Calculated properties

| Crystal | Space group | Case | Method | Remark | Result |
|---|---|---|---|---|---|
| NaIO3 | Pnma, orthorhombic | (100) face, thickness t = 9.6 Å | HSEsol | doubtful: it includes the strain energy of another functional's geometry | surface energy 0.32 J/m² |
| Sr2Rh4CuSb3 | P-4m2, tetragonal | neutral vacancy on the strontium sublattice, 30-atom supercell, elemental reference states | DFT-r2SCAN | - | formation energy 3.55 eV |